According to r²SCAN+rVV10, an m-Hf0.5Zr0.5O2 (111) slab in vacuum (P21/c, 6 cation layers) (Hf and Zr in alternate planes, bare, doped with 1 Si for Hf per 49 Å² cell, dopants in the second cation layer) (remark: not checked against measurements) has a mean effective coordination number of Si of 4.0, a mean bond length of Si of 1.655 Å, a mean Bader charge of Si of 3.20 e and a mean change in the bond vectors far from the dopants of 0.03 Å.